First-principles data

optB88-vdW on rev-vdW-DF2 geometries predicts that an ordered monolayer of the silanetriol C18H40O3Si (O-H* + R-Si(OH)3 → O-Si(OH)2R* + H2O, R = octadecyl) on hydroxylated α-Al2O3(0001), with 15.3 bridging OH per nm² (remark: this kind of calculation missed its lab check; the silanes aren't cross-linked) has a surface coverage giving the lowest energy per molecule, out of 3.41 and 5.11 of 3.41 molecules/nm².